Simulation summary

Formula; Space group; Functional; Density ρ [g cm⁻³]; E_hull (compound itself excluded from the hull) [meV atom⁻¹]; Cohesive energy per atom [eV/atom]
LiSrVO4; Pna21; r2SCAN; 3.65; 20; 5.66